Simulation summary

palladium sulfide (P$\bar{3}$m1, no. 164), neutral O interstitial, (0001) biaxial strain ε = +2%, 36-atom cell, Pd-rich limit
functional: MACE-MPA-0 (machine-learned potential)
formation energy: -0.6 eV